| crystal | space group | case | method | result |
|---|---|---|---|---|
| trigonal ZnS | P3m1 | n-type conduction | r2SCAN + spin-orbit coupling | Seebeck coefficient at 300 K (doping 1e+19 per cm³) -114 μV/K; Seebeck coefficient at 300 K (doping 1e+20 per cm³) -32 μV/K |
| orthorhombic ScOCl | Pmmn | n-type conduction | HSE06 + spin-orbit coupling | Seebeck coefficient at 300 K (doping 1e+18 per cm³) -691 μV/K; Seebeck coefficient at 300 K (doping 1e+19 per cm³) -493 μV/K; Seebeck coefficient at 300 K (doping 1e+20 per cm³) -298 μV/K; Seebeck coefficient at 300 K (doping 1e+21 per cm³) -131 μV/K |